At the HSE06 level, a silicon dopant on a gallium site (site 1 of 5) in Ba2CuGa7 (space group Cmm2, #35) (1 in every 21 substituted) (remark: doubtful) shows a DOS within ~0.4 eV of E_F of 0.284 states/eV per atom.
At the PBEsol level, a zinc dopant on a gold site in AuInSn (space group P63mc, #186) (1 in every 8 substituted) shows a DOS within ~0.4 eV of E_F of 0.396 states/eV per atom.
According to r2SCAN, Y3Mn2Ge7 (space group Cmmm, #65) has a DOS within ~0.4 eV of E_F of 0.535 states/eV per atom.
According to r2SCAN, a zirconium dopant on an yttrium site in YFeSi (space group P4/nmm, #129) (1 in every 8 substituted) has a DOS within ~0.4 eV of E_F of 0.764 states/eV per atom.
At the HSE06 level, an aluminum dopant on an indium site in TiAl3-type Pd3In (1 in every 8 substituted) shows a DOS within ~0.4 eV of E_F of 0.287 states/eV per atom.
At the HSE06 level, a neutral platinum-on-aluminum antisite defect (4-fold site) in CaPtPdAl2 (space group P4/nmm, #129) (calculated in a cell of 30 atoms) shows a DOS within ~0.4 eV of E_F of 0.364 states/eV per atom.
At the BEEF-vdW level, a bromine dopant on an oxygen site in pyrite iridium oxide (x_Br = 6.25%) shows a DOS within ~0.4 eV of E_F of 0.645 states/eV per atom.
At the r2SCAN level, a niobium dopant on a palladium site in Pd2In3 (space group P-3m1, #164) (1 in every 12 substituted) shows a DOS within ~0.4 eV of E_F of 0.357 states/eV per atom.
At the r2SCAN+SOC level, a neutral molybdenum-on-zirconium antisite defect (site 1 of 2) in Zr2TaMoC4 (space group P1, #1) (calculated in a cell of 32 atoms) shows a DOS within ~0.4 eV of E_F of 0.315 states/eV per atom.
At the r2SCAN level, a neutral Ni vacancy (site 1 of 2) in Ti6Ni7Al16 (space group Fm-3m) (29-atom cell) shows a DOS within ~0.4 eV of E_F of 0.449 states/eV per atom.
According to r2SCAN, Cd substituting for Ga in Ta4ZnGaC2 (space group P-6m2) (1 in 4) has a DOS within ~0.4 eV of E_F of 0.337 states/eV per atom.
According to PBEsol, Ta3Mo3C4 (space group P4mm, #99) has a DOS within ~0.4 eV of E_F of 0.511 states/eV per atom.